Calculated properties

Compound  Space group  Functional  Elastic modulus C11 [GPa]  Elastic modulus C12 [GPa]  Elastic modulus C13 [GPa]  Elastic modulus C33 [GPa]  Elastic modulus C44 [GPa]
Be₂HgP₂  No. 164  PET-MAD-S 1.6 (machine-learned potential)  136.8  65.73  51.88  105.8  -56.99